DFT results

AlBN2 [#156], B_Al[0], 36-atom cell, chemical potentials of the pure elements by PET-OMat-S (machine-learned potential) -> ΔEf 0.17 eV
Zr2GeSiO8 [Cmm2], neutral O vacancy (site 3 of 4), 24-atom cell, from the pure elements by MACE-MPA-0+D3(BJ) (machine-learned potential) -> ΔEf 4.84 eV
ScInO3 [#194], Va_In[0], 30-atom cell, chemical potentials of the pure elements by r2SCAN meta-GGA -> ΔEf 9.23 eV
niobium metal [#139], Nb_i[0], +1.5% biaxial (001) strain, 32-atom supercell, elemental reference states by r2SCAN+D3(BJ) (remark: doubtful: it includes the strain energy of another functional's geometry) -> ΔEf 5.01 eV
AuCuAl2O4 [#187], Va_O[0] (next to 3 Al and 1 Cu), 32-atom cell, chemical potentials of the pure elements by PBE+D3 (remark: doubtful: it includes the strain energy of another functional's geometry) -> ΔEf 5.43 eV
YScN2 [#8], Sc_Y[0] (site 3 of 3), 36-atom cell, chemical potentials of the pure elements by RPBE (remark: doubtful: it includes the strain energy of another functional's geometry) -> ΔEf -0.63 eV
pyrolusite (manganese dioxide), Va_Mn[0], O-rich limit, 24-atom supercell by GGA-PBEsol -> ΔEf 2.01 eV
Hf2TiCN2 [#156], Va_Hf[0] (next to 3 C and 3 N), 24-atom cell, chemical potentials of the pure elements by GGA-PBE -> ΔEf 4.35 eV
NbWS2Se2 [#187], Nb_W[0], 24-atom cell, chemical potentials of the pure elements by r2SCAN+rVV10 (remark: doubtful: it includes the strain energy of another functional's geometry) -> ΔEf -1.18 eV
Cr23C6-type Ni23B6, Va_B[0], B-rich limit, 29-atom supercell by r2SCAN meta-GGA (remark: doubtful: it includes the strain energy of another functional's geometry) -> ΔEf 1.82 eV
Ga4As3N [P-43m], neutral As-on-Ga antisite, 32-atom cell, from the pure elements by AM05 (remark: doubtful: it includes the strain energy of another functional's geometry) -> ΔEf 0.97 eV
B1 indium(III) nitride, Va_In[0], N-rich limit, 32-atom supercell by GGA-PBEsol -> ΔEf 4.18 eV
rutile stannic oxide [#136], Va_O[0], Sn-rich limit, 24-atom supercell by PET-OMat-S (machine-learned potential) -> ΔEf 1.49 eV
Ge5Si2 [P-1], neutral Ge-on-Si antisite (next to 4 Ge), 28-atom cell, Ge-rich by DFT-LDA (remark: doubtful: it includes the strain energy of another functional's geometry) -> ΔEf 0.01 eV
ordered GeS0.25Se1.75 [#5], Va_Ge[0] (next to 4 Se), 36-atom cell, chemical potentials of the pure elements by PET-MAD-S 1.6 (machine-learned potential) -> ΔEf 2.65 eV
TiNbCN [#160], Va_Nb[0], 28-atom cell, chemical potentials of the pure elements by MACE-MPA-0 (machine-learned potential) -> ΔEf 3.35 eV